First-principles data

Pb4HgTeSe4 [I4/m]
functional: PET-OMAD-S (machine-learned potential)
C44: 12.05 GPa
ν_H: 0.348
polycrystalline longitudinal elastic wave velocity v_l: 2.831 km/s
v_t (polycrystal): 1.366 km/s
elastic Debye temperature θ_D: 150.2 K

YZrPt [P4/nmm, #129]
functional: PET-OMat-S (machine-learned potential)
C44: 19.85 GPa
ν_H: 0.372
polycrystalline longitudinal elastic wave velocity v_l: 3.693 km/s
v_t (polycrystal): 1.666 km/s
elastic Debye temperature θ_D: 192.8 K

ordered Cd0.75Zn0.25S0.25Te0.75 [R3m, #160]
functional: PET-OMAD-S (machine-learned potential)
C44: 13.96 GPa
ν_H: 0.337
polycrystalline longitudinal elastic wave velocity v_l: 3.461 km/s
v_t (polycrystal): 1.714 km/s
elastic Debye temperature θ_D: 184.1 K

TiAs2O6H2 [P-3, #147]
functional: SevenNet-0+D3(BJ) (machine-learned potential)
C44: 17.94 GPa
ν_H: 0.083

Sn2Ge9Si [P3m1, #156]
functional: SevenNet-0 (machine-learned potential)
C44: 8.93 GPa
ν_H: 0.389
empirical Vickers hardness estimate: 1.597 GPa
polycrystalline longitudinal elastic wave velocity v_l: 3.407 km/s
v_t (polycrystal): 1.453 km/s
elastic Debye temperature θ_D: 166.3 K

Mg3Hg2ZnSe6 [P3m1, #156]
functional: PET-MAD-S 1.6 (machine-learned potential)
C44: 15.37 GPa
ν_H: 0.341
polycrystalline longitudinal elastic wave velocity v_l: 3.696 km/s
v_t (polycrystal): 1.816 km/s
elastic Debye temperature θ_D: 202.7 K

In3Al2N2P3 [R3m]
functional: PET-OMAD-S (machine-learned potential)
C44: 30.41 GPa
ν_H: 0.315
empirical Vickers hardness estimate: 5.674 GPa
polycrystalline longitudinal elastic wave velocity v_l: 5.558 km/s
v_t (polycrystal): 2.887 km/s
elastic Debye temperature θ_D: 359.7 K

HfMo5 [P4/mmm, #123]
functional: PET-OMat-S (machine-learned potential)
C44: 76.59 GPa
ν_H: 0.319
polycrystalline longitudinal elastic wave velocity v_l: 5.499 km/s
v_t (polycrystal): 2.833 km/s
elastic Debye temperature θ_D: 370.7 K

ordered HfSnSe0.5S0.5 [P4mm, #99]
functional: PET-OMAD-S (machine-learned potential)
C44: 30.08 GPa
ν_H: 0.311
polycrystalline longitudinal elastic wave velocity v_l: 4.320 km/s
v_t (polycrystal): 2.262 km/s
elastic Debye temperature θ_D: 275.6 K

ScHfPtZn [P4mm, #99]
functional: PET-OMAD-S (machine-learned potential)
C44: 60.87 GPa
ν_H: 0.329
polycrystalline longitudinal elastic wave velocity v_l: 3.848 km/s
v_t (polycrystal): 1.945 km/s
elastic Debye temperature θ_D: 249.2 K

AgGa3As2Se2 [P-4m2, #115]
functional: PBEsol
C44: 32.03 GPa
ν_H: 0.313
polycrystalline longitudinal elastic wave velocity v_l: 4.271 km/s
v_t (polycrystal): 2.229 km/s
elastic Debye temperature θ_D: 258.9 K

ZrAg3 [P6_3/mmc, #194]
functional: EAM (force field)
C44: 19.39 GPa
ν_H: 0.410

RbKCd2As2 [P-3m1]
functional: PET-OMAD-S (machine-learned potential)
C44: 12.12 GPa
ν_H: 0.235
polycrystalline longitudinal elastic wave velocity v_l: 3.383 km/s
v_t (polycrystal): 1.991 km/s
elastic Debye temperature θ_D: 210.3 K

NbRuSi [I4mm, #107]
functional: PET-OMat-S (machine-learned potential)
C44: 66.71 GPa
ν_H: 0.327
polycrystalline longitudinal elastic wave velocity v_l: 6.091 km/s
v_t (polycrystal): 3.090 km/s
elastic Debye temperature θ_D: 421.4 K

Na2YInI6 [R3, #146]
functional: PET-OMat-S (machine-learned potential)
C44: 5.59 GPa
ν_H: 0.330
polycrystalline longitudinal elastic wave velocity v_l: 2.168 km/s
v_t (polycrystal): 1.093 km/s
elastic Debye temperature θ_D: 104.3 K

CaAg5 [P6/mmm, #191]
functional: PET-OMAD-S (machine-learned potential)
C44: 27.87 GPa
ν_H: 0.325
polycrystalline longitudinal elastic wave velocity v_l: 3.880 km/s
v_t (polycrystal): 1.974 km/s
elastic Debye temperature θ_D: 242.4 K

ZrRu4Ga3 [P4/mmm, #123]
functional: MACE-MPA-0 (machine-learned potential)
C44: 91.94 GPa
ν_H: 0.299
polycrystalline longitudinal elastic wave velocity v_l: 5.736 km/s
v_t (polycrystal): 3.071 km/s
elastic Debye temperature θ_D: 414.7 K

Ca2LaTaSe6 [R-3, #148]
functional: PET-OMat-S (machine-learned potential)
C44: 31.19 GPa
ν_H: 0.281
polycrystalline longitudinal elastic wave velocity v_l: 4.121 km/s
v_t (polycrystal): 2.276 km/s
elastic Debye temperature θ_D: 245.2 K

Heusler VFe2Ga
functional: PBEsol
C44: 140.4 GPa
ν_H: 0.272
polycrystalline longitudinal elastic wave velocity v_l: 7.045 km/s
v_t (polycrystal): 3.941 km/s
elastic Debye temperature θ_D: 583.0 K

Ti4AsN2S [P-6m2, #187]
functional: MACE-MPA-0 (machine-learned potential)
C44: 147.3 GPa
ν_H: 0.269
polycrystalline longitudinal elastic wave velocity v_l: 8.020 km/s
v_t (polycrystal): 4.507 km/s
elastic Debye temperature θ_D: 642.9 K

In4Ga2P3As3 [P3m1, #156]
functional: PET-OMat-S (machine-learned potential)
C44: 27.53 GPa
ν_H: 0.268
empirical Vickers hardness estimate: 4.646 GPa
polycrystalline longitudinal elastic wave velocity v_l: 4.472 km/s
v_t (polycrystal): 2.517 km/s
elastic Debye temperature θ_D: 281.0 K

Mg2NiAg [Fm-3m]
functional: PBEsol
C44: 59.81 GPa
ν_H: 0.331
polycrystalline longitudinal elastic wave velocity v_l: 4.708 km/s
v_t (polycrystal): 2.364 km/s
elastic Debye temperature θ_D: 315.4 K

Cs3PS3 [R3m, #160]
functional: BLYP
remark: doubtful: it relaxed to a cell whose proportions differ from the given one's by over 8%
C44: 0.22 GPa

K2Li2SeTe [P4mm]
functional: PET-OMat-S (machine-learned potential)
C44: 11.98 GPa
ν_H: 0.235
polycrystalline longitudinal elastic wave velocity v_l: 3.622 km/s
v_t (polycrystal): 2.132 km/s
elastic Debye temperature θ_D: 232.6 K